Calculated properties

Calculations on RbSbS2 (Cc) with r2SCAN, static, by perturbation theory yield a powder-averaged static d of 9.14 pm/V and a largest static d for like polarisations of 20.35 pm/V.
With DFT-PBEsol, we obtain for eta-AuSn4 (Ccce) a bulk modulus of 63 GPa.